When an H that isn't a hydroxyl's at an O vacancy holding two H (charge +1; with a neutral H atom or a hole on O) in a-InGaZnO$_4$ at a low density of 4.75 g/cm³ is calculated with HSE06 on r2SCAN geometries (remark: not checked against measurements; a learned potential made the glass; such forms are almost never the stable ones; some sites aren't minima in HSE06; some sites ionize in HSE06), the average isotropic ¹H hyperfine coupling constant over 4 sites is 590 MHz, the lowest isotropic hyperfine constant of ¹H across 4 sites is 21 MHz, the ¹H Fermi contact hyperfine coupling (highest of 4 sites) is 1104 MHz and the 1σ dispersion in the isotropic part of the ¹H hyperfine tensor over 4 sites is 583 MHz.